We ran r²SCAN+rVV10 on K5AuP2 in No. 194 and found that its magnetic moment per atom is 0.0 Bohr magnetons per atom.